Calculations on chlorotrifluoromethane in Cmc2_1 with RS-DDH yield a calculated VBM–CBM gap of 11.91 eV.
Calculations on TaRh2 in Immm with AM05 yield a calculated VBM–CBM gap of 0.00 eV.
With PBEsol+DMFT, we obtain for Sc3Rh2Pt in P4/mmm (-1% biaxial strain parallel to (001)) a calculated VBM–CBM gap of 0.00 eV.
With PBEsol, we obtain for Re5Ni in P4/mmm (on the lattice of Mn5Ni) a DOS within ~0.2 eV of EF of 0.675 states/eV per atom.
With r²SCAN+D3(BJ), we obtain for C18H10F2N2S4 in P-1 a formation energy from the elements of -0.11 eV atom⁻¹.
With BEEF-vdW, we obtain for SnGe10C3 in Imm2 a calculated VBM–CBM gap of 0.00 eV.
With r²SCAN+D3(BJ), we obtain for C2H4N2Te2 in P2_1/c a formation energy from the elements of 0.25 eV atom⁻¹.
Calculations on Ti2V2C3N in R-3m with PET-MAD-S 1.6 (machine-learned potential) yield an atomic volume of 9.4 Å3/atom.
With r2SCAN, we obtain for Al2B3P4As in R3m (-2% biaxial strain parallel to (0001)) a lattice constant a of 3.422 Å, a cell length c of 44.16 Å, a ρ_calc of 3.172 g/cm^3, a mean NN distance of 2.077 Å, a shortest Al–neighbor distance in the first coordination shell of 2.231 Å and a maximum first-shell Al–neighbour separation r_max of 2.375 Å.
With r2SCAN, we obtain for IrPtNi2Al4 in I4mm (ε_[110] = -1.5%, uniaxial) a calculated VBM–CBM gap of 0.00 eV.
Calculations on Mn2FeSn in P4/mmm (on the lattice of Mn2FeGe) with PBEsol+SOC yield a DOS within ~0.2 eV of EF of 0.648 states/eV per atom, a maximum site-projected spin moment of 1.919 μ_B and a largest absolute orbital contribution to an atom's magnetic moment of 0.048 μ_B.
With r2SCAN, we obtain for langasite-type Sr3Al3Si2NbO14 a G_VRH of 56.51 GPa, a VRH-averaged elastic modulus E of 144.2 GPa, a C11 of 164.9 GPa, a C12 of 65.08 GPa and a C13 of 76.34 GPa.